* Zn4SSe2Te (R3m): PBEsol hole effective mass (harmonic mean over directions) 0.225 mₑ
* magnesium zinc sulfide (Mg4ZnS5) (R3m), +1.5% [11-20] uniaxial strain, lateral dimensions fixed: AK13 hole effective mass (harmonic mean over directions) 0.909 mₑ
* YZrNO2 (I212121), pressure: 4 GPa: PBEsol hole effective mass (harmonic mean over directions) 1.034 mₑ
* LaGeO2Br (I4mm): TASK hole effective mass (harmonic mean over directions) 1.515 mₑ